First-principles data

Nd2MnIr4As3 in P-4m2 by SevenNet-l3i5 (machine-learned potential) (remark: doubtful: it relaxed to a cell whose proportions differ from the given one's by over 8%) => stiffness matrix element C44 40.19 GPa, Poisson's ratio (Voigt–Reuss–Hill average) 0.370, longitudinal wave speed cL in a polycrystal 3.938 km s⁻¹, transverse elastic wave velocity in the polycrystal 1.791 km s⁻¹, θD from elastic constants 227.2 K
Zr6NiIn2 in P-62m by SevenNet-l3i5 (machine-learned potential) => stiffness matrix element C44 31.20 GPa, Poisson's ratio (Voigt–Reuss–Hill average) 0.384, longitudinal wave speed cL in a polycrystal 4.207 km s⁻¹, transverse elastic wave velocity in the polycrystal 1.823 km s⁻¹, θD from elastic constants 219.4 K
ordered Ba0.8Sr0.2O in I4/m by rigid-ion Morse (force field) => stiffness matrix element C44 18.64 GPa, Poisson's ratio (Voigt–Reuss–Hill average) 0.280, longitudinal wave speed cL in a polycrystal 4.127 km s⁻¹, transverse elastic wave velocity in the polycrystal 2.283 km s⁻¹, θD from elastic constants 278.8 K
Sc4AsS3 in I4/mmm by MACE-MPA-0 (machine-learned potential) => stiffness matrix element C44 45.43 GPa, Poisson's ratio (Voigt–Reuss–Hill average) 0.235, longitudinal wave speed cL in a polycrystal 6.875 km s⁻¹, transverse elastic wave velocity in the polycrystal 4.046 km s⁻¹, θD from elastic constants 506.0 K
Sc4CPb2 in I4/mmm by PET-OMat-S (machine-learned potential) => stiffness matrix element C44 22.32 GPa, Poisson's ratio (Voigt–Reuss–Hill average) 0.259, longitudinal wave speed cL in a polycrystal 4.455 km s⁻¹, transverse elastic wave velocity in the polycrystal 2.541 km s⁻¹, θD from elastic constants 300.5 K
Ga6AlAs6Sb in R3m by PET-OMat-S+D3(BJ) (machine-learned potential) => stiffness matrix element C44 33.20 GPa, Poisson's ratio (Voigt–Reuss–Hill average) 0.252, estimated Vickers hardness (empirical correlation) 5.662 GPa, longitudinal wave speed cL in a polycrystal 4.715 km s⁻¹, transverse elastic wave velocity in the polycrystal 2.716 km s⁻¹, θD from elastic constants 312.5 K
Hg2Zn3STe4 in R3m by Stillinger-Weber (force field) => stiffness matrix element C44 18.28 GPa, Poisson's ratio (Voigt–Reuss–Hill average) 0.350, longitudinal wave speed cL in a polycrystal 3.352 km s⁻¹, transverse elastic wave velocity in the polycrystal 1.609 km s⁻¹, θD from elastic constants 176.9 K
MoNb2AlC3 in R3m by PET-OMat-S (machine-learned potential) => stiffness matrix element C44 8.53 GPa, Poisson's ratio (Voigt–Reuss–Hill average) 0.395
GaAl2Bi3 in P3m1, using the GaAl2Sb3 cell parameters by DFT-PBEsol => stiffness matrix element C44 19.00 GPa, Poisson's ratio (Voigt–Reuss–Hill average) 0.350, longitudinal wave speed cL in a polycrystal 3.596 km s⁻¹, transverse elastic wave velocity in the polycrystal 1.726 km s⁻¹, θD from elastic constants 187.9 K
Ru3Ga in Pm-3m by DFT-r2SCAN => stiffness matrix element C44 75.42 GPa, Poisson's ratio (Voigt–Reuss–Hill average) 0.410, longitudinal wave speed cL in a polycrystal 5.411 km s⁻¹, transverse elastic wave velocity in the polycrystal 2.114 km s⁻¹, θD from elastic constants 297.5 K
NbRh in P4/mmm by PET-OMat-S (machine-learned potential) => stiffness matrix element C44 99.31 GPa, Poisson's ratio (Voigt–Reuss–Hill average) 0.353, longitudinal wave speed cL in a polycrystal 5.434 km s⁻¹, transverse elastic wave velocity in the polycrystal 2.592 km s⁻¹, θD from elastic constants 344.4 K
Ag3Ga in Pm-3m by DFT-r2SCAN => stiffness matrix element C44 40.67 GPa, Poisson's ratio (Voigt–Reuss–Hill average) 0.393, longitudinal wave speed cL in a polycrystal 3.639 km s⁻¹, transverse elastic wave velocity in the polycrystal 1.528 km s⁻¹, θD from elastic constants 200.3 K